Simulation summary

[GGA-PBEsol] Ni₂AgSn(110) slab (Fm3̄m), 8.6 Å slab: work function Φ = 4.72 eV
[r²SCAN] PtNiAl₃(112̄0) slab (P3m1), 6.2 Å slab: work function Φ = 4.73 eV
[r²SCAN] TaCo₃, (0001)-oriented film, t ≈ 10 Å, outermost Co atoms replaced with Ag (remark: doubtful): work function Φ = 5.04 eV
[GGA-PBEsol] C14 ZrAl2 (P63/mmc), (10-10) surface, 9.1 Å film: work function Φ = 3.86 eV
[GGA-PBEsol] Ti₃CrCN₃(010) slab (Cm), 4.5 Å slab: work function Φ = 3.76 eV
[GGA-PBE] W₂MoS₆, neutral W vacancy (site 2 of 2) in a sheet, 27-atom supercell: work function Φ = 5.52 eV
[r²SCAN] TiGeSi(001) slab (P2/c), 8.6 Å slab: work function Φ = 3.91 eV
[GGA-PBE] titanium monosilicide (TiSi) (Fm3̄m), (110) slab, 10.7 Å slab: work function Φ = 4.21 eV
[r²SCAN] carbon (C), free-standing 2D crystal: work function Φ = 4.26 eV
[GGA-PBE] Pt2GeSi (Pmn21), (100) surface, 5.4 Å film: work function Φ = 4.76 eV
[PW91] rock-salt indium nitride(001) slab (Fm3̄m), 14.1 Å slab: work function Φ = 4.35 eV
[GGA-PBEsol] PtPdTe4 (C2/m), (010) surface, 4.0 Å film: work function Φ = 4.24 eV